Calculated properties

Task: estimate the EV93 result for Ti₂W₂Co₃PtSi₈ (C2/m).
Answer: average DOS within approximately ±0.4 eV of the Fermi level 0.577 states/eV per atom

Task: estimate the PBEsol result for a boron substitutional on aluminum (B(Al)) in Zr₅AlSn₃ (P6₃/mcm) (on 1 of 4 sublattice sites).
Answer: average DOS within approximately ±0.4 eV of the Fermi level 0.652 states/eV per atom